## AuSbO4 (Cmmm)
r2SCAN+rVV10 results
mean net atomic charge of Au from Bader analysis: 1.36 e
mean net atomic charge of Sb from Bader analysis: 3.04 e
mean net atomic charge of O from Bader analysis: -1.10 e

## Ca2Ni3Si2 (Pmma)
DFT-r2SCAN results
unscreened Drude ħω_p: 3.04 eV
minimum principal-axis bare plasma energy ħω_p,min: 1.36 eV
lowest plasmon energy ħω_pl: 14.26 eV
localized surface plasmon resonance quality factor −ε1/ε2 at 633 nm: 0.32
fraction of incident sunlight absorbed by an opaque specimen: 42 %
luminous transmittance T_lum for a 10 nm thin film: 35 %

## Cu2MgSiSe2S2 (Fmm2)
DFT-r2SCAN results
electric field gradient Vzz at Cu: 1.89 ×10²¹ V/m²
quadrupole asymmetry parameter for copper: 0.15
Cu NQCC (absolute value): 10.1 MHz
max. NQR freq. (Cu): 5.05 MHz
electric field gradient Vzz at Mg: 1.22 ×10²¹ V/m²
quadrupole asymmetry parameter for magnesium: 0.46

## Sr3PdIrO6 (C2/c)
DFT-r2SCAN results
hole effective mass along b: 2.0 m0
m* of holes at 5° from the a-axis: 2.4 m0
effective hole mass along a direction tilted 5° from the normal to the a–b plane: 8.2 m0